compound; symmetry; system; experiment; method; remark; surface formation energy [J m-2]
tetragonal MoGeSi; I4mm; (110) face, 6.9 Å thin film; -; PBEsol; -; 2.2
α-Co2Si; -; (100) face, 7.2 Å thin film; -; PBEsol; -; 2.7
Na2CoGaO4; C2/m; (010) surface, 5.9 Å film; -; SevenNet-l3i5 (machine-learned potential); -; 0.7
monoclinic W-Mo compound W2Mo5; C2/m; (100) face, 4.7 Å thin film; -; LDA; doubtful: it includes the strain energy of another functional's geometry; 3.9
hcp Pb; P63/mmc; (0001) surface, 11.7 Å film; Pb (Fm-3m): mean surface energy = 0.56 J/m² (generally measured just below melting point); PBEsol; doubtful: it includes the strain energy of another functional's geometry; 0.4
orthorhombic Ga2AlPAs2; Imm2; (010) face, 11.9 Å thin film; -; LDA; doubtful: it includes the strain energy of another functional's geometry; 0.8
hexagonal Mn-Bi compound MnBi; P63/mmc; (10-10) face, 7.5 Å thin film; -; PBE; -; 0.6
wurtzite AlAs; P63mc; (10-10) face, 3.5 Å thin film; -; rSCAN; doubtful: it includes the strain energy of another functional's geometry; 0.6
AlSb; F-43m; (110) surface, 19.8 Å film; -; LDA; doubtful: it includes the strain energy of another functional's geometry; 0.7
α-quartz SiO2; -; (0001) face, 9.1 Å thin film; SiO2 (quartz, P3121): mean surface energy = 0.78 J/m² (powder); SevenNet-l3i5 (machine-learned potential); -; 2.2
C40 TaSi2; -; (0001) face, 8.7 Å thin film; -; PET-OMAD-S (machine-learned potential); -; 2.3
monoclinic BaNCSCl; P21/m; (010) face, 9.1 Å thin film; -; MACE-MPA-0 (machine-learned potential); -; 0.3
HfTiSi4; Amm2; (010) surface, 5.4 Å film; -; PET-MAD-S 1.6 (machine-learned potential); -; 2.2
Cd2ZnTe3; P3m1; (11-20) surface, 4.6 Å film; -; PBE; -; 0.2
hexagonal WN; P-6m2; (11-20) face, 9.9 Å thin film; -; PET-OMat-S (machine-learned potential); -; 1.8
tetragonal Ti-Ta-Ru compound TiTaRu2; P4/mmm; (110) face, 4.3 Å thin film; -; r2SCAN; doubtful: it includes the strain energy of another functional's geometry; 2.4
tetragonal In-Bi compound InBi; P4/nmm; (001) face, 4.9 Å thin film; -; PBE; doubtful: it includes the strain energy of another functional's geometry; 0.2
tetragonal Mo-Fe-Ga compound MoFeGa; I4mm; (100) face, 4.3 Å thin film; -; revPBE; doubtful: it includes the strain energy of another functional's geometry; 2.4
delta′-NbN; -; (10-10) face, 10.3 Å thin film; -; LDA; doubtful: it includes the strain energy of another functional's geometry; 2.8
monoclinic AlB2N3; Cm; (010) face, 4.0 Å thin film; -; LDA; -; 2.5
cubic Ru-Rh-Ga compound RuRhGa2; Fm-3m; (110) face, 10.6 Å thin film; -; PBEsol; -; 1.9
rhombohedral VWCN; R3m; (11-20) face, 6.0 Å thin film; -; r²SCAN+rVV10; doubtful: it includes the strain energy of another functional's geometry; 2.6
trigonal Ag-Al compound AgAl; P-3m1; (10-10) face, 7.7 Å thin film; -; PET-OMat-S (machine-learned potential); -; 0.7
rhombohedral hafnium tantalum silicide (HfTaSi2); R-3m; (11-20) face, 7.3 Å thin film; -; MACE-MPA-0 (machine-learned potential); -; 1.7
AuCuSn8; C222; (010) surface, 18.3 Å film; -; PBE; -; 0.3
wurtzite GaN; P63mc; (10-10) face, 5.6 Å thin film; -; PW91; doubtful: it includes the strain energy of another functional's geometry; 1.4
orthorhombic barium lanthanum arsenide (Ba3LaAs2); Immm; (100) face, 9.3 Å thin film; -; PET-OMAD-S (machine-learned potential); -; 0.3
orthorhombic ordered Mg0.5Zn0.5O; Pmc21; (010) face, 11.2 Å thin film; -; r2SCAN; -; 1.4
YScInN3; P3m1; (11-20) surface, 6.6 Å film; -; r2SCAN; doubtful: it includes the strain energy of another functional's geometry; 2.1
ε-Cu3Sn; Pmmn; (100) face, 8.4 Å thin film; -; PBE+D3; doubtful: it includes the strain energy of another functional's geometry; 1.4
TiZr; Pmmn; (100) surface, 9.2 Å film; -; PBEsol; -; 1.8
cubic titanium ruthenium telluride (TiRuTe); F-43m; (110) face, 8.6 Å thin film; -; r2SCAN; -; 1.4